Computed values

According to PBEsol (partly with r²SCAN force constants) + T-matrix and Boltzmann transport, the C(B) defect in zinc-blende BP (space group No. 216) (neutral charge state, 1 unpaired electron, defect concentration 1 × 10²⁰ cm⁻³) (remark: the same calculation in r2SCAN missed its lab check; leaves out scattering by the defect's spin or reorientation; from a small supercell, whose images affect the defect strongly; sensitive to a small gap between the defect's levels) has a reduction in lattice thermal conductivity at room temperature of 11 % and an additional thermal resistivity at room temperature of 0.26 m K/kW.
At the r²SCAN + T-matrix and Boltzmann transport level, the Er(Si) defect in zinc-blende GeSi (chemically ordered cell, 1E20 defects/cc, each of charge +1, Er relaxes away from the substitutional site, carrier scattering of phonons omitted) (remark: this method missed its lab check on dopants that give free carriers; rough, as its electronic state depends on the k-points; the real, disordered material conducts heat much less well; sensitive to a small gap between the defect's levels) shows a reduction in lattice thermal conductivity at room temperature of 80 % and an additional thermal resistivity at room temperature of 32 m K/kW.
According to PBEsol (partly with r²SCAN force constants) + T-matrix and Boltzmann transport, the Mg(Si) defect in 4H-SiC (4H phase, silicon k position, q = -2, 1×10²⁶ defects/m³, orientation-averaged, no scattering by free electrons or holes) (remark: the same calculation in r2SCAN missed its lab check on dopants that give free carriers; the defect's scattering is probably a little low) has a reduction in lattice thermal conductivity at room temperature of 32 % and an additional thermal resistivity at room temperature of 1.1 m K/kW.
According to HSE06 (partly with r²SCAN force constants) + T-matrix and Boltzmann transport, the W(Ga) defect in ZnInGaO4 (space group No. 160) (ordered host, defect charge +3, defect density 1E20/cm³, carrier scattering of phonons omitted, direction-averaged) (remark: the same calculation in r2SCAN missed its lab check on dopants that give free carriers; the defect's scattering is probably a little low; the real, disordered material conducts heat much less well; probably a little high, from the phonon mesh) has a reduction in lattice thermal conductivity at room temperature of 30 % and an additional thermal resistivity at room temperature of 17 m K/kW.
According to r²SCAN + T-matrix and Boltzmann transport, the H(N) defect in AlN (q = 0, H displaced into an interstitial–vacancy-like geometry, n_def = 1 × 10²⁰ cm⁻³, isotropic average) (remark: this method missed its lab check) has a reduction in lattice thermal conductivity at room temperature of 61 % and an additional thermal resistivity at room temperature of 4.5 m K/kW.
At the PBEsol (partly with r²SCAN force constants) + T-matrix and Boltzmann transport level, the Ni(Ga) defect in GaN (1×10^20 uncharged defects per cm³, each with 3 unpaired electrons, mean over directions) (remark: the same calculation in r2SCAN missed its lab check; leaves out scattering by the defect's spin or reorientation) shows a reduction in lattice thermal conductivity at room temperature of 13 % and an additional thermal resistivity at room temperature of 0.67 m K/kW.
According to r²SCAN + T-matrix and Boltzmann transport, the Ga vacancy in GaP (1E20 defects/cc, defect charge -3, free-carrier scattering off) (remark: this method missed its lab check on dopants that give free carriers; the defect's scattering is probably a little low; the change in the bonds probably reaches beyond the atoms calculated; a lower structure may have been missed; this charge state may not be the stable one) has a reduction in lattice thermal conductivity at room temperature of 69 % and an additional thermal resistivity at room temperature of 21 m K/kW.
According to PBEsol (partly with r²SCAN force constants) + T-matrix and Boltzmann transport, the H(N) defect in beta-Si3N4 (space group No. 176) (N position 2c on the triad axis, defect charge +2, n_defect = 1 × 10²⁰ cm⁻³, carrier–phonon scattering omitted, orientation-averaged) (remark: the same calculation in r2SCAN missed its lab check on dopants that give free carriers; the defect's scattering is probably a little low; this method makes the pure crystal's conductivity far too high; a defect's relative effect may be much too large; rough, as a distortion around the defect is nearly unstable) has a reduction in lattice thermal conductivity at room temperature of 51 %.